First-principles data

## Ba$_3$STe$_2$ (I4/mmm)
SCAN+rVV10 results
hole effective mass m$_h$* harmonically averaged over directions: 0.419 m_e